DFT results

| Crystal | Space group | Theory | Remark | Formation energy from the elements [eV atom⁻¹] |
|---|---|---|---|---|
| MgSr5 | P-62m | r2SCAN | - | 0.1 |
| VBa2N3 | Cmce | MACE-MPA-0 (machine-learned potential) | - | -1.1 |
| Cu2Ca3O5 | Immm | optPBE-vdW | doubtful: it includes the strain energy of another functional's geometry | -2.2 |
| Rh3V2 | Immm | r2SCAN | - | -0.4 |
| Zn3Cu2Ag | P4/mmm | SevenNet-l3i5 (machine-learned potential) | doubtful: it relaxed to a cell whose proportions differ from the given one's by over 8% | -0.1 |
| CaCu4Zn2 | I4/mmm | WC | doubtful: it includes the strain energy of another functional's geometry | -0.1 |
| La3RuTe | C2/m | HSE06 | doubtful: it includes the strain energy of another functional's geometry | -0.9 |
| Cr6Ti7 | R-3m | r2SCAN | - | 0.2 |
| Al8Ni4Pt2IrCu | C2/m | PET-OMat-S (machine-learned potential) | - | -0.7 |
| Ga2SrSi2 | P-3m1 | PET-OMat-S (machine-learned potential) | - | -0.2 |
| K2SiF2Br2Cl2 | Fmmm | MS2 | doubtful: it includes the strain energy of another functional's geometry | -2.0 |
| Ti3MoC4 | R-3m | HSE06 | doubtful: it includes the strain energy of another functional's geometry | -0.8 |
| FeHfGe | P4/nmm | LDA | doubtful: it includes the strain energy of another functional's geometry | -0.6 |
| Pb2SrB3P3O15 | C2 | revTPSS | doubtful: it includes the strain energy of another functional's geometry | -2.3 |
| CoBiO3 | Pnma | r2SCAN | - | -1.2 |
| Ag7Au3 | C2/m | r2SCAN | - | -0.1 |